Computed values

ZrGeO4 in I41/a, (101) surface, 4.4 Å film | LDA (remark: doubtful: it includes the strain energy of another functional's geometry) | surface energy σ: 1.6 J m⁻²
PtAgCu2(100) slab in No. 139, 4.0 Å film | MACE-MPA-0 (machine-learned potential) | surface energy σ: 1.1 J m⁻²
Fe2Co2Al7 in C2/m, (010) surface, 3.7 Å film | HSE03 (remark: doubtful: it includes the strain energy of another functional's geometry) | surface energy σ: 1.9 J m⁻²
ZrSn3S7Se in No. 6 | GLLB-SC | calculated E_g (direct): 1.590 eV
alamosite (PbSiO3), neutral O interstitial, 60-atom cell | rSCAN | calculated largest eigenvalue gap in the neighborhood of the Fermi level: 3.402 eV | calculated energy gap between occupied and unoccupied states: 3.402 eV
TiIrGe in No. 62, neutral C at an interstitial site, 24-atom cell, from the pure elements | OFR2 (remark: doubtful: it includes the strain energy of another functional's geometry) | defect formation enthalpy ΔH_f: 1.5 eV
Mo2S2SeTe in No. 6, two-dimensional structure, 1 layer | r2SCAN+D3(BJ) | formation enthalpy: -0.7 eV atom⁻¹
B4Si4Ge4As3P in No. 3 | r2SCAN | V/N: 17 Å^3/atom
H4FeO2Br2 in C2/m | HISS (remark: doubtful) | calculated largest eigenvalue gap in the neighborhood of the Fermi level: 4.828 eV
MgIr4, (110) film, about 13 Å thick ({210} on the underlying cubic axes) | r2SCAN | N(E) within ~0.2 eV of E_F: 0.763 states/eV per atom
In4AlP4Sb(010) slab in No. 44, 8.4 Å film | r2SCAN | electron affinity χ: 3.9 eV
LaY2ScP4 in P2/m, Sn substituting for P (next to 1 La, 2 Sc and 3 Y), 1 in 16 | HSE12s | N(E) within ~0.4 eV of E_F: 0.183 states/eV per atom